Q: What does WC give for Ti2Pd2InBi (space group I-42d) (remark: doubtful)?
A: The conduction-band effective mass is 0.84 m₀.